DFT results

aqueous [Cd(C2H5O7P2)(H2O)4]⁻, octahedral, singlet, ligand bound by 2 phosphoryl O, protonated at alcohol O and phosphoryl O; ligand, in any protonation state: 1-hydroxyethane-1,1-diphosphonate | B3LYP-D4/C-PCM with no outer waters | shortest Cd–phosphoryl O bond distance: 2.256 Å | longest Cd–O_phosphoryl bond length: 2.318 Å | length of the shortest Cd–OH₂ bond: 2.349 Å | greatest cadmium–oxygen bond length to an aqua ligand: 2.375 Å